Simulation summary

compound, space group, system, functional, remark, result
RaAuSF, P4/nmm, -, SCAN, -, effective mass of electrons 0.27 m0
In2Ga3BP6, Pmm2, on the lattice of In2Ga3BAs6, hybrid DFT (HSE06), -, computed energy band gap 1.11 eV
LaLiBi2, P4/nmm, using the LaPdBi2 cell parameters, DFT (PBEsol), -, lowest optical-branch frequency at the BZ center (negative for an imaginary mode) 49.35 cm⁻¹
eta-Ti3N2, R-3m, -, hybrid DFT (HSE06), -, density of states within about 0.2 eV of the Fermi energy 0.260 states/eV per atom; shear modulus (VRH average) 159.2 GPa; E_Hill 389.7 GPa; elastic stiffness constant C11 471.7 GPa; elastic stiffness constant C12 97.03 GPa; elastic stiffness constant C13 126.2 GPa
MgCdZn2SeS3, Cm, -, DFT (PBEsol), -, directionally averaged hole effective mass (harmonic mean) 0.397 m0; shear modulus (VRH average) 23.17 GPa; E_Hill 62.13 GPa; maximum zone-centre vibrational frequency of the computational cell 358.9 cm⁻¹; energy relative to the composition-weighted average of MgCdZn2Se4 and MgCdZn2S4 in their I-42m forms 4.064 meV atom⁻¹; VRH Poisson's ratio 0.341
CaSr4Se3S2, Cm, -, hybrid DFT (HSE06), -, computed energy band gap 3.20 eV
Cd2Sn2NAs3, C2, -, DFT (r2SCAN), -, incompressibility 66 GPa
La2AlSi2, Immm, -, r²SCAN+rVV10, -, computed energy band gap 0.00 eV
Ba2Y2Zn3Ag5, P1, -, hybrid DFT (HSE06), -, computed energy band gap 0.00 eV
Sn2Sb2Te5, P-3m1, -, DFT-LDA, -, lowest optical-branch frequency at the BZ center (negative for an imaginary mode) 31.77 cm⁻¹
Hf3Rh3Ni2B, P-62m, -, MACE-MPA-0 (machine-learned potential), -, incompressibility 189 GPa
Na3LiSr2O4, Cm, under biaxial strain of -1% in the (100) plane, DFT (PBEsol), -, V/N 14.3 Å3/atom
FrAgF5, C2/m, under biaxial strain of +2% in the (010) plane, r²SCAN+SOC, -, density of states within about 0.2 eV of the Fermi energy 0.074 states/eV per atom
Pb2Si5C, Cmm2, using the Sn2Si5C cell parameters, hybrid DFT (HSE06), -, density of states within about 0.2 eV of the Fermi energy 0.098 states/eV per atom
Zr2GaC, C2/m, -, BEEF-vdW, -, density of states within about 0.4 eV of the Fermi energy 0.397 states/eV per atom
W2SeS2Te, P1, -, r²SCAN+D3(BJ), -, avg. distance from Se to its 3 NNs 2.533 Å
Sr2ZnIn3, Cm, -, DFT (r2SCAN), -, ρ 5.755 g/cc; average distance from each atom to its closest neighbor 3.028 Å; cell parameter a 11.69 Å; b lattice parameter 4.947 Å; c 8.070 Å; conventional-cell β 133.6 °
KNaAg2C4N4, P2/m, -, hybrid DFT (HSE06), -, computed energy band gap 4.53 eV
Pt2Cd3, P-3m1, -, DFT (PBEsol), -, incompressibility 120 GPa
Al3N2P, P31m, -, DFT (PBEsol), without LO-TO splitting, maximum zone-center phonon frequency (no LO-TO splitting) 710 cm⁻¹
NaCdPSe4, I-4, -, hybrid DFT (HSE06), -, "computed direct gap E_g,dir 3.255 eV"
PtAu4, I4/m, +1.5% biaxial strain in the (100) plane, hybrid DFT (HSE06), -, density of states within about 0.2 eV of the Fermi energy 0.265 states/eV per atom; strain energy E_s 3.041 meV atom⁻¹; mean biaxial stress (tension positive) 1.480 GPa
CaZrIr2, P4/mmm, under biaxial strain of -1.5% in the (001) plane, MACE-MPA-0 (machine-learned potential), without LO-TO splitting, maximum zone-center phonon frequency (no LO-TO splitting) 231 cm⁻¹
Hf2Pt2ZnHg, C2/m, +0.8% biaxial strain in the (001) plane, DFT (r2SCAN), -, cell parameter a 9.000 Å; b lattice parameter 4.449 Å; c 5.423 Å; ρ 15.54 g/cc; average distance from each atom to its closest neighbor 2.725 Å; minimum first-shell distance around Zn 2.710 Å